DFT results

At the r2SCAN+rVV10 level, tricarbonyl(2,3-dimethylbutadiene)ruthenium adsorbed on hydroxylated monoclinic HfO2(-111), with 2.3 terminal OH and 2.3 bridging OH per nm² (1.31 nm² cell) shows a shortest distance from the molecule's O to the surface's Hf of 2.48 Å and a net Bader charge of the adsorbed molecule of 0.01 e.
According to rev-vdW-DF2//r2SCAN+rVV10, the reaction [C2H6N]* + Ru(cymene)(chd) → [C2H6N]Ru(cymene)* + chd (Ru(cymene)(chd) = (1,3-cyclohexadiene)(p-cymene)ruthenium) at a full inhibitor layer of bis(dimethylamino)dimethylsilane (bound by SiMe2(NMe2)2 → SiC4H12N* + C2H6N*; 1.1 per nm²) on clean TiN (100) facet (1.78 nm² cell) (remark: not checked against measurements; a spectator ligand has slipped on or left its metal) has a reaction energy (from the separated reactants to the separated products) of 1.23 eV.
According to ωB97M-V//r2SCAN+rVV10, the reaction OMe* + MoOCl4 → Cl* + MoOCl3(OMe) on OCH3-functionalized α-cristobalite SiO2(101) (4.9 groups nm⁻²) (1.63 nm² cell) (remark: r2SCAN+rVV10 missed its lab check on barriers) has an activation barrier (from the adsorbed state) of 1.49 eV and a transition-state energy (relative to the separated reactants) of 0.68 eV.
According to transition-state theory on optB88-vdW//r2SCAN+rVV10, the reaction Hf(OtBu)4 → Hf(OtBu)3* + OtBu* (Hf(OtBu)4 = tetrakis(tert-butoxo)hafnium) at a full inhibitor layer of (dimethylamino)trimethylsilane (bound by SiMe3(NMe2) → SiC5H14N* + ½ H2; 1.9 per nm²) on bare Ru(0001) (1.57 nm² cell, gas at 10 Pa) (remark: not checked against measurements; from a constrained structure, not a true saddle; the inhibitors move aside, over an unknown barrier; with estimated vibrations) has a log10 of the rate constant of the reaction from the adsorbed state in s⁻¹ (250 °C) of -17.1.
According to transition-state theory on optB88-vdW//r2SCAN+rVV10, the reaction [C6H6N]* + Hf(OiPr)4 → OiPr* + [C6H6N]Hf(OiPr)3 (Hf(OiPr)4 = tetraisopropoxohafnium) at a full inhibitor layer of aniline (bound by aniline → C6H6N* + ½ H2; 5.4 per nm²) on clean Cu(111) (1.48 nm² cell, gas at 10 Pa) (remark: not checked against measurements; a surface atom is drawn up, over an unknown barrier; an inhibitor lifts off the surface, over an unknown barrier; an unconfirmed saddle; the product can fall back, so it assumes a further step that takes 1 s; with estimated vibrations) has a log10 of the net rate per site in s⁻¹, ignoring competing reactions (150 °C) of -16.3 and a log10 of the net rate per site in s⁻¹, ignoring competing reactions (250 °C) of -16.4.
According to r2SCAN+rVV10, tris(tert-butoxy)(hydroxy)silane adsorbed on a full inhibitor layer of aniline (bound by aniline → C6H6N* + ½ H2; 2.7 per nm²) on bare W(110) (1.48 nm² cell) has a shortest distance from the molecule's H to an inhibitor's H of 1.98 Å, a height of the precursor's Si above the undisturbed layer's top heavy atom of 0.4 Å and a net Bader charge of the adsorbed molecule of -0.05 e.
According to rev-vdW-DF2//r2SCAN+rVV10, the reaction MoO2Cl2 → MoO2Cl* + Cl* at a full inhibitor layer of tris(dimethylamino)(methyl)silane (bound by SiMe(NMe2)3 → SiC5H15N2* + C2H6N*; 1.3 per nm²), less one molecule per cell, on clean Mo(110) (1.54 nm² cell) (remark: not checked against measurements) has a reaction energy (from the separated reactants to the adsorbed products) of -4.90 eV.
At the transition-state theory on rev-vdW-DF2//r2SCAN+rVV10 level, the reaction [C2H3O2]* + MoCp2H2 → H* + [C2H3O2]MoH(C5H5)2 (MoCp2H2 = bis(cyclopentadienyl)dihydridomolybdenum) at a full inhibitor layer of acetic acid (bound by AcOH + NH2* → C2H3O2* + NH3; 4.3 per nm²) on amorphous Si3N4 with 4.3 NH2 and 4.3 NH per nm² (1.16 nm² cell, gas at 10 Pa) (remark: not checked against measurements; its edge-sharing tetrahedra may be unusually reactive; one patch of a glass that a learned potential made; the slab has a lower form; with estimated vibrations) shows a log10 of the net rate per site in s⁻¹, ignoring competing reactions (150 °C) of -31.3, a log10 of the net rate per site in s⁻¹, ignoring competing reactions (250 °C) of -25.7 and a log10 of the net rate per site in s⁻¹, ignoring competing reactions (350 °C) of -21.8.
At the r2SCAN+rVV10 level, a full inhibitor layer of (dimethylamino)trimethylsilane (bound by SiMe3(NMe2) → SiC5H14N* + ½ H2) on bare cubic-phase TaN(100) with a distortion (1.54 nm² cell, 1.9 molecules per nm²) (remark: its electronic state is in doubt) shows a work function of 2.45 eV.